At the DD-PBE0 on HSE06 geometries level, a Zn vacancy complexed with Mg replacing Zn (V$_{Zn}$–Mg$_{Zn}$) in indium gallium zinc oxide [P2/m] (Ga and Zn ordered in rows, charge -1, spin 1/2, about C1 symmetry, nucleus: Ga with 4 O at 1.82 to 1.89 Å, 2.39 Å from the atom with the most spin) (remark: this charge is never the stable one; the isotropic part lacks core polarization) shows an isotropic hyperfine parameter a(⁶⁹Ga) of -56.2 MHz and an axial hyperfine coupling constant b of ⁶⁹Ga (with A∥ = a + 2b) of 1.10 MHz.

According to r2SCAN on HSE06 geometries, a Ga vacancy complexed with Si replacing Ga (V$_{Ga}$–Si$_{Ga}$) in wurtzite gallium mononitride [P6$_{3}$mc] (charge -1, spin 1/2, about C1 symmetry, nucleus: Ga with 4 N at 1.92 to 1.96 Å, 1.92 Å from the atom with the most spin, the higher in isotropic coupling's size of 2 such) (remark: the isotropic part lacks core polarization; in a test radical the isotropic part was over 25% off the all-electron value) has an isotropic hyperfine parameter a(⁶⁹Ga) of -102 MHz and an axial hyperfine coupling constant b of ⁶⁹Ga (with A∥ = a + 2b) of 1.05 MHz.

At the HSE06 level, an As-on-Ga antisite (As$_{Ga}$) in cubic gallium monoarsenide (charge +1, spin 1/2, about Td symmetry, nucleus: Ga with 4 As at 2.45 to 2.46 Å, 4.7 Å from the atom with the most spin, mean of 6 alike) (remark: the isotropic part lacks core polarization) shows an isotropic hyperfine parameter a(⁶⁹Ga) of 1.82 MHz and an axial hyperfine coupling constant b of ⁶⁹Ga (with A∥ = a + 2b) of 0.09 MHz.

At the DD-PBE0 on HSE06 geometries level, Zn replacing Ga (Zn$_{Ga}$) in monoclinic gallia (charge 0, spin 1/2, on the Ga site with 4 O at a mean 1.84 Å, about Cs symmetry, nucleus: Ga with 6 O at 1.93 to 2.14 Å, 4.7 Å from the atom with the most spin, mean of 2 alike) (remark: the isotropic part lacks core polarization) shows an isotropic hyperfine parameter a(⁶⁹Ga) of -3.40 MHz and an axial hyperfine coupling constant b of ⁶⁹Ga (with A∥ = a + 2b) of 0.31 MHz.

At the PBEsol on HSE06 geometries level, a Ga self-interstitial (Ga$_{i}$) in 3C-gallium monophosphide (charge 0, spin 1/2, about Cs symmetry, nucleus: Ga with 4 P at 2.33 to 2.38 Å, 2.93 Å from the atom with the most spin) (remark: this charge is never the stable one; the state is in doubt; the isotropic part lacks core polarization) shows an isotropic hyperfine parameter a(⁶⁹Ga) of 77.2 MHz and an axial hyperfine coupling constant b of ⁶⁹Ga (with A∥ = a + 2b) of 1.14 MHz.